First-principles data

Formula	Space group	Case	Theory	Remark	Surface energy σ [J/m²]
Nb₄AlC₃ MAX phase(101̄1) surface	-	-	PBEsol	-	2.56
Cu₂VO₃(PO₄)	#8	(1 1 0) surface plane	r²SCAN+U+rVV10	may be polar	0.79
LiLaBi₂(1 1 1) surface	#129	-	r²SCAN+rVV10	-	0.87
Fe6AlGe	R-3m	(10-10) surface	r2SCAN	-	2.06
Ba2PdGe3	Fmmm	(010) surface	r2SCAN	-	0.89
MoZn₅(1 3 0) surface	#65	-	r2SCAN	-	1.43
ZrCuSiAs(1 1 1) surface	#129	-	r²SCAN+rVV10	-	1.75
NbSn(1 1 0) surface	#198	-	r2SCAN	-	1.38